DFT results

According to r2SCAN+rVV10, Cs2PdBi2 (Cmcm, no. 63) has a Cs 5p orbital occupancy per atom of 6.0, a mean energy of the filled cesium 5p states measured from the valence band edge of -9.39 eV, a Pd 4d orbital occupancy per atom of 9.4, a mean energy of the filled palladium 4d states measured from the valence band edge of -1.95 eV, a Bi 6s orbital occupancy per atom of 1.8 and a mean energy of the filled bismuth 6s states measured from the valence band edge of -10.15 eV.
At the r2SCAN level, TiNb2AlB8 (P6/mmm, no. 191) shows a bare plasma frequency ωpl of 5.17 eV, a root-mean-square Fermi velocity of 6.51 ×10⁵ m/s, a product of electrical resistivity ρ and carrier mean free path λ of 13.0 ×10⁻¹⁶ Ω m², a lowest plasma frequency ωp of 4.90 eV, a largest principal value of ωp of 5.30 eV and a ρλ product along the best axis of 12.2 ×10⁻¹⁶ Ω m².
According to r2SCAN, BaZn5Ga7 (Imm2, no. 44) has a worst-axis ρ0λ of 14.3 ×10⁻¹⁶ Ω m².
At the r2SCAN+U level, BaMo6O10 (Pnma, no. 62) shows a m*h,b of 2.5 m0, a hole effective mass along the c axis of 23 m0 and an a-axis hole effective mass of 23 m0.
According to r2SCAN, MgMnAl9 (P63/mmc) has a d(log moment)/d(log volume) of 2.76 and a B of 72.7 GPa.
At the HSE06 level, C18H16N2 (P-1, no. 2) shows a theoretical minimum direct band gap of 3.09 eV and a theoretical band gap with SOC of 2.88 eV.
According to r2SCAN+U, Rb2BaNpO5 (Immm, no. 71) has an E_form of -2.7 eV per atom.
According to r2SCAN, K2HgNpO6 (C2/m) has a magnetization of 0.057 T and a spin polarisation P(EF) of 39 %.